At the r2SCAN+D3(BJ) level, AsSb3Se2Te4 [R3m] (remark: doubtful: the gap is so narrow that the bands may be inverted) shows a CBM effective mass of 0.22 m_0.